Simulation summary

Crystal & Space group & System & Theory & Mean electron effective mass [m_e] \\
\hline
HfTi3O8 & P2/m & -0.5% biaxial strain in the (100) plane & GFN1-xTB (tight binding) & 1.42 \\